Within the study of adsorption in the RPA (on RPBE's orbitals and r2SCAN's structures), the (010) face of digallium tritelluride (Ga2Te3) (No. 9) (sites: 1) is found to have a H adsorption energy (RPA) of 0.40 eV.
The (101) surface of Mo2Si (I4/mcm) (sites: 1) was studied in RPA, on RPBE's structures, where its H adsorption energy (RPA) equals -0.63 eV.
Within RPA, on RPBE's structures, the (31-2) face of Hf2Zr3N4 (No. 12) (sites: 1) is found to have a H adsorption energy (RPA) of -0.54 eV.
Within RPA, on RPBE's structures, the (110) face of Al2GeS (No. 122) (sites: 1) is found to have a H adsorption energy (RPA) of -0.07 eV.
The (110) face of LaPd12 (No. 139) was studied in RPA, on RPBE's structures, where its H adsorption energy (RPA) equals -0.51 eV, its RPA adsorption energy of CO equals -1.42 eV and its RPA relative adsorption energy E_ad(H) − E_ad(CO) equals 0.91 eV.
The (10-10) surface of Y2Co3Ru3B4 (P6/mmm) (sites: 1) was studied in RPA, on RPBE's structures, where its H adsorption energy (RPA) equals -1.06 eV.
The (0001) face of Sr2PdGa (No. 160) was studied in RPA, on RPBE's structures, where its H adsorption energy (RPA) equals -0.45 eV.
Within RPA, on RPBE's structures, the (112) face of Ca2Pt2Sb (No. 71) (sites: 2) is found to have a H adsorption energy (RPA) of -0.50 eV, a RPA adsorption energy of CO of -0.99 eV and a RPA relative adsorption energy E_ad(H) − E_ad(CO) of 0.49 eV.
The (001) face of LaPd2Al2 (No. 129) was studied in RPA, on RPBE's structures, where its H adsorption energy (RPA) equals -0.50 eV.
Within RPA, on RPBE's structures, the (011) face of NaZnGe (No. 44) (sites: 1) (remark: relaxed again to a volume 11% larger than its try's) is found to have a H adsorption energy (RPA) of -0.39 eV.
Within RPA, on RPBE's structures, the (100) face of Au6CdIn (No. 38) (sites: 1) is found to have a H adsorption energy (RPA) of 0.36 eV, an O adsorption energy (RPA) of 1.94 eV and a RPA adsorption energy difference ΔE_H* − ΔE_O* of -1.58 eV.
The (101) face of CuAu-I-type MnPd was studied in RPA, on RPBE's structures, where its H adsorption energy (RPA) equals -0.22 eV.
Within RPA, on RPBE's structures, the (101) face of HfIn (No. 123) (sites: 1) is found to have a H adsorption energy (RPA) of -0.69 eV, a RPA adsorption energy of OH of -1.77 eV and a RPA relative adsorption energy E_ad(H) − E_ad(OH) of 1.08 eV.
The (100) face of half-Heusler magnesium silver antimonide (sites: 1) was studied in RPA, on RPBE's structures, where its H adsorption energy (RPA) equals 0.14 eV.
Within RPA, on RPBE's structures, the (110) surface of U2Pt3Al (C2/m) (sites: 1) is found to have a H adsorption energy (RPA) of -0.21 eV.
The (001) face of Hf3Ni4Ge4 (No. 71) was studied in RPA, on RPBE's structures, where its H adsorption energy (RPA) equals -0.82 eV, its RPA adsorption energy of CO equals -1.97 eV and its RPA relative adsorption energy E_ad(H) − E_ad(CO) equals 1.15 eV.